InCs2Cl5 (P4/mmm, No. 123), uniaxial strain ∥ [100]: +1% / PET-OMat-S (machine-learned potential) / strain energy 0.178 meV per atom / axial stress under uniaxial loading (tensile positive) 0.149 GPa
HgNaF3 (R3c, No. 161) / HSE06 / formation energy from the elements -2.04 eV atom⁻¹